DD-PBE0 on HSE06 geometries gives O on N's site next to Zr on Al's site in wurtzite AlN (P63mc) (charge +1, spin 1/2, about Cs symmetry, nucleus: Al with 4 N at 1.86 to 1.93 Å, 2.95 Å from the atom with the most spin, mean of 2 alike) a quadrupole coupling eQVzz/h of ²⁷Al of -5.29 MHz and a net spin on the atom (in its Voronoi cell) of 0.013 electrons. HSE gives the La_Al–H_i center in corundum (Al2O3) (charge 0, spin 1/2, about C1 symmetry, nucleus: Al with 6 O at 1.86 to 1.98 Å and 1 H at 1.90 Å, 1.9 Å from the atom with the most spin) (remark: this charge is never the stable one) a quadrupole coupling eQVzz/h of ²⁷Al of 2.26 MHz, a field-gradient asymmetry η of 0.87, a net spin on the atom (in its Voronoi cell) of 0.004 electrons, a net s spin on the atom (in its PAW sphere) of -0.003 electrons and a net d spin on the atom (in its PAW sphere) of 0.007 electrons.